Task: estimate the r²SCAN result for an O atom (neighbours Ga at 1.90 Å (which has 4 O), In at 2.06 Å (4 O), In at 2.16 Å (5 O); 2.0 Å from the defect) at an O vacancy holding one H (charge -1; as H on metal; the missing O was bonded to 3 In and 1 Ga; nearest metals In at 1.9 Å, Ga at 2.1 Å, In at 2.1 Å, In at 2.6 Å and In at 3.3 Å) in amorphous indium gallium oxide with an atomic In:Ga ratio of 2:1 (remark: not checked against measurements; a learned potential made the glass; the structure isn't a minimum in HSE06; it may ionize in a larger cell; metals trap two of the electrons, and in HSE06 such forms are almost never as stable as charge +1; without the cell's charged background, about 0.2 eV higher per unit of positive charge; with the core hole its sign may differ).
Answer: initial-state chemical shift of the O 1s binding energy from its mean in the defect-free film 0.35 eV and initial-state chemical shift of the O 1s XPS binding energy from the same atom's defect-free value 0.60 eV

Q: What does r²SCAN give for an O atom (bonded to 4 Zn; 3.37 Å from the defect) at an O vacancy holding two H (charge +2; as one H on metal and a hydroxyl; the missing O was bonded to 1 Ga and 3 Zn; nearest metals Ga at 1.7 Å, Zn at 2.1 Å, Zn at 2.1 Å, Zn at 2.3 Å and Zn at 3.4 Å) in amorphous Ga-Zn oxide (Ga:Zn = 1:5) (remark: not checked against measurements; a learned potential made the glass; without the cell's charged background, about 0.2 eV higher per unit of positive charge; with the core hole its sign may differ)?
A: The initial-state chemical shift of the O 1s binding energy from its mean in the defect-free film is 0.09 eV and the initial-state chemical shift of the O 1s XPS binding energy from the same atom's defect-free value is 0.00 eV.

Task: estimate the r²SCAN result for an O atom (bonded to 3 In and 1 Zn; 2.89 Å from the defect) at interstitial H (charge -1; as a hydroxyl; nearest metals In at 2.6 Å, In at 2.7 Å, In at 2.8 Å, Zn at 3.2 Å and In at 3.2 Å) in amorphous In-Ga-Zn oxide (In:Ga:Zn = 4:1:1) (remark: not checked against measurements; a learned potential made the glass; it may ionize in a larger cell; metals trap two of the electrons, and in HSE06 such forms are almost never as stable as charge +1; without the cell's charged background, about 0.2 eV higher per unit of positive charge; with the core hole its sign may differ).
Answer: initial-state chemical shift of the O 1s binding energy from its mean in the defect-free film 0.18 eV and initial-state chemical shift of the O 1s XPS binding energy from the same atom's defect-free value -0.03 eV

Q: What does r²SCAN give for an O atom (neighbours In at 2.09 Å (which has 5 O), In at 2.16 Å (5 O), In at 2.23 Å (5 O), In at 2.25 Å (6 O); 2.48 Å from the defect) at an O vacancy holding one H (charge +1; as H on metal; the missing O was bonded to 3 In and 1 Zn; nearest metals Zn at 2.0 Å, In at 2.1 Å, In at 2.2 Å, In at 2.8 Å and In at 3.5 Å) in amorphous indium zinc oxide with an atomic In:Zn ratio of 2:1 (remark: not checked against measurements; a learned potential made the glass; without the cell's charged background, about 0.2 eV higher per unit of positive charge; with the core hole its sign may differ)?
A: The initial-state chemical shift of the O 1s binding energy from its mean in the defect-free film is 0.64 eV and the initial-state chemical shift of the O 1s XPS binding energy from the same atom's defect-free value is 0.38 eV.

Q: What does r²SCAN give for an O atom (bonded to 2 In, 1 Ga and 1 Zn; 3.07 Å from the defect) at interstitial H (charge -1; as H on metal; nearest metals In at 1.8 Å, Zn at 1.9 Å, Ga at 2.3 Å, In at 2.6 Å and In at 3.5 Å) in non-crystalline In–Ga–Zn oxide with [In]:[Ga]:[Zn] = 2:3:1 (remark: not checked against measurements; a learned potential made the glass; usually not the lowest form at this charge; includes a lasting rearrangement of the glass; without the cell's charged background, about 0.2 eV higher per unit of positive charge; with the core hole its sign may differ)?
A: The initial-state chemical shift of the O 1s binding energy from its mean in the defect-free film is -0.10 eV and the initial-state chemical shift of the O 1s XPS binding energy from the same atom's defect-free value is -0.17 eV.

Task: estimate the r²SCAN result for an O atom (bonded to 3 Ga; 2.84 Å from the defect) at an O vacancy holding one H (charge +1; as H on metal; the missing O was bonded to 3 Ga; nearest metals Ga at 1.9 Å, Ga at 2.1 Å, Ga at 2.1 Å, Ga at 3.0 Å and Ga at 3.2 Å) in a-Ga2O3 (remark: not checked against measurements; a learned potential made the glass; without the cell's charged background, about 0.2 eV higher per unit of positive charge; with the core hole its sign may differ).
Answer: initial-state chemical shift of the O 1s binding energy from its mean in the defect-free film 0.22 eV and initial-state chemical shift of the O 1s XPS binding energy from the same atom's defect-free value 0.33 eV

Task: estimate the r²SCAN result for an O atom (bonded to 1 In and 2 Ga; 3.11 Å from the defect) at two interstitial H from a split H2 (charge 0; as one H on metal and a hydroxyl; the metals nearest to either H are In at 1.8 Å, Ga at 2.3 Å, In at 2.7 Å, In at 2.7 Å and In at 2.8 Å) in amorphous indium gallium oxide with an atomic In:Ga ratio of 1:1 (remark: not checked against measurements; a learned potential made the glass; with the core hole its sign may differ).
Answer: initial-state chemical shift of the O 1s binding energy from its mean in the defect-free film 0.19 eV and initial-state chemical shift of the O 1s XPS binding energy from the same atom's defect-free value 0.03 eV

Task: estimate the r²SCAN result for an O atom (bonded to 2 In and 1 Ga; 2.80 Å from the defect) at interstitial H (charge -1; as H on metal; nearest metals Ga at 1.5 Å, Ga at 2.8 Å, Ga at 3.0 Å, Ga at 3.3 Å and In at 3.4 Å) in amorphous In-Ga oxide (In:Ga = 1:2) (remark: not checked against measurements; a learned potential made the glass; usually not the lowest form at this charge; without the cell's charged background, about 0.2 eV higher per unit of positive charge; with the core hole its sign may differ).
Answer: initial-state chemical shift of the O 1s binding energy from its mean in the defect-free film -0.56 eV and initial-state chemical shift of the O 1s XPS binding energy from the same atom's defect-free value -0.35 eV

Q: What does r²SCAN give for an O atom (bonded to 2 Ga and 1 Zn; 2.77 Å from the defect) at an O vacancy (charge 0; the missing O was bonded to 1 Ga and 3 Zn; nearest metals Zn at 1.4 Å, Ga at 1.7 Å, Zn at 2.5 Å, Zn at 2.7 Å and Zn at 2.8 Å) in amorphous gallium zinc oxide with an atomic Ga:Zn ratio of 1:2 (remark: not checked against measurements; a learned potential made the glass; with the core hole its sign may differ)?
A: The initial-state chemical shift of the O 1s binding energy from its mean in the defect-free film is 0.01 eV and the initial-state chemical shift of the O 1s XPS binding energy from the same atom's defect-free value is 0.00 eV.

Task: estimate the r²SCAN result for an O atom (bonded to 3 In; to 4 In without the defect; 2.66 Å from the defect) at an O vacancy (charge +2; the missing O was bonded to 3 In; nearest metals In at 2.3 Å, In at 2.3 Å, In at 2.6 Å, In at 3.0 Å and In at 3.5 Å) in a-In2O3 (remark: not checked against measurements; a learned potential made the glass; includes a lasting rearrangement of the glass; without the cell's charged background, about 0.2 eV higher per unit of positive charge; with the core hole its sign may differ).
Answer: initial-state chemical shift of the O 1s binding energy from its mean in the defect-free film -0.37 eV and initial-state chemical shift of the O 1s XPS binding energy from the same atom's defect-free value 0.26 eV

Q: What does r²SCAN give for an O atom (bonded to 4 Zn; 3.91 Å from the defect) at an O vacancy with one H 2.3 Å away (charge -1; as H on metal; the missing O was bonded to 1 In and 4 Zn; the metals nearest to the vacant site are Zn at 1.5 Å, Zn at 1.7 Å, Zn at 2.0 Å, Zn at 2.4 Å and In at 2.4 Å) in amorphous In-Zn oxide (In:Zn = 1:5) (remark: not checked against measurements; a learned potential made the glass; it may ionize in a larger cell; metals trap two of the electrons, and in HSE06 such forms are almost never as stable as charge +1; without the cell's charged background, about 0.2 eV higher per unit of positive charge; with the core hole its sign may differ)?
A: The initial-state chemical shift of the O 1s binding energy from its mean in the defect-free film is -0.25 eV and the initial-state chemical shift of the O 1s XPS binding energy from the same atom's defect-free value is -0.06 eV.

Task: estimate the r²SCAN result for an O atom (bonded to 2 Ga and 1 Zn; 3.65 Å from the defect) at an O vacancy holding one H (charge -1; as H on metal; the missing O was bonded to 3 Ga; nearest metals Ga at 1.5 Å, Ga at 2.1 Å, Ga at 2.4 Å, Ga at 3.7 Å and Ga at 3.8 Å) in non-crystalline In–Ga–Zn oxide with [In]:[Ga]:[Zn] = 1:4:1 (remark: not checked against measurements; a learned potential made the glass; metals trap two of the electrons, and in HSE06 such forms are almost never as stable as charge +1; without the cell's charged background, about 0.2 eV higher per unit of positive charge; with the core hole its sign may differ).
Answer: initial-state chemical shift of the O 1s binding energy from its mean in the defect-free film -0.03 eV and initial-state chemical shift of the O 1s XPS binding energy from the same atom's defect-free value 0.01 eV

Task: estimate the r²SCAN result for an O atom (bonded to 1 In and 2 Ga; 2.82 Å from the defect) at interstitial H (charge -1; as H on metal; nearest metals Ga at 1.6 Å, Ga at 2.3 Å, Ga at 2.4 Å, Ga at 2.9 Å and In at 3.2 Å) in amorphous indium gallium oxide with an atomic In:Ga ratio of 1:5 (remark: not checked against measurements; a learned potential made the glass; usually not the lowest form at this charge; without the cell's charged background, about 0.2 eV higher per unit of positive charge; with the core hole its sign may differ).
Answer: initial-state chemical shift of the O 1s binding energy from its mean in the defect-free film -0.51 eV and initial-state chemical shift of the O 1s XPS binding energy from the same atom's defect-free value 0.02 eV

Q: What does r²SCAN give for an O atom (bonded to 2 In and 1 Ga; 3.49 Å from the defect) at an O vacancy (charge +2; the missing O was bonded to 3 In; nearest metals In at 2.2 Å, In at 2.3 Å, In at 2.4 Å, Ga at 3.6 Å and Ga at 3.8 Å) in amorphous indium gallium oxide with an atomic In:Ga ratio of 3:1 (remark: not checked against measurements; a learned potential made the glass; includes a lasting rearrangement of the glass; without the cell's charged background, about 0.2 eV higher per unit of positive charge; with the core hole its sign may differ)?
A: The initial-state chemical shift of the O 1s binding energy from its mean in the defect-free film is -0.18 eV and the initial-state chemical shift of the O 1s XPS binding energy from the same atom's defect-free value is -0.06 eV.

Q: What does r²SCAN give for an O atom (bonded to 3 In and 1 Zn; 3.92 Å from the defect) at interstitial H (charge -1; as H on metal; nearest metals Zn at 1.7 Å, In at 1.9 Å, Zn at 2.5 Å, Ga at 2.9 Å and In at 3.2 Å) in non-crystalline In–Ga–Zn oxide with [In]:[Ga]:[Zn] = 5:1:3 (remark: not checked against measurements; a learned potential made the glass; usually not the lowest form at this charge; without the cell's charged background, about 0.2 eV higher per unit of positive charge; with the core hole its sign may differ)?
A: The initial-state chemical shift of the O 1s binding energy from its mean in the defect-free film is 0.23 eV and the initial-state chemical shift of the O 1s XPS binding energy from the same atom's defect-free value is 0.04 eV.

Task: estimate the r²SCAN result for an O atom (bonded to 2 In and 2 Zn; 3.55 Å from the defect) at an O vacancy with one H 2.1 Å away (charge -1; as H on metal; the missing O was bonded to 3 In and 1 Zn; the metals nearest to the vacant site are Zn at 1.7 Å, In at 1.7 Å, In at 2.1 Å, In at 2.6 Å and Zn at 3.6 Å) in non-crystalline In–Ga–Zn oxide with [In]:[Ga]:[Zn] = 2:1:2 (remark: not checked against measurements; a learned potential made the glass; it may ionize in a larger cell; metals trap two of the electrons, and in HSE06 such forms are almost never as stable as charge +1; without the cell's charged background, about 0.2 eV higher per unit of positive charge; with the core hole its sign may differ).
Answer: initial-state chemical shift of the O 1s binding energy from its mean in the defect-free film 0.11 eV and initial-state chemical shift of the O 1s XPS binding energy from the same atom's defect-free value -0.13 eV